First-principles data

IrPtSi₂ (001) (P2₁/m), 18.1 Å thick film by DFT (PBEsol) -> mean density of states in a window of roughly ±0.2 eV centred on E_F 0.230 states/eV per atom
rock-salt CaO (Fm-3m), (001) surface, 7.2 Å film by r2SCAN meta-GGA -> calculated smallest direct gap 3.342 eV [experiment: bulk CaO (NaCl type, Fm-3m): smallest direct gap 6.88 eV (single crystal, 2 K, direct gap at X point)]
MnP-type nickel monogermanide (100), 10.6 Å thick film by DFT (PBEsol) -> work function Φ 4.71 eV
W2MoSi6, (100) film, about 12 Å thick ({112} on the underlying tetragonal axes), with Al for the outermost Si by DFT (PBEsol) -> work function Φ 4.65 eV
Ge₄SeTe₃, 2D sheet by PW91 -> ionization energy 4.51 eV
AsGaSc₂Ta₂ (110) (F222), 11.4 Å thick film by PW91 (remark: doubtful: it includes the strain energy of another functional's geometry) -> surface energy 1.67 J m-2
Ag₂CuSn (010) (P2₁/m), 4.5 Å thick film by r2SCAN meta-GGA -> surface energy 0.78 J m-2
Ga₂SSe (P-6m2), point defect Hg_Ga (next to 1 Ga and 3 Se), substituted fraction x = 1/16 by PBE+D3(BJ) -> unit-cell edge length a 3.712 Å, cell length c 15.61 Å, avg. dopant–NN distance (4 neighbors) 2.629 Å, change in average atomic volume 0.181 %